- CdZn4SSe4 (I-4m2): DFT-r2SCAN computed E_g 1.67 eV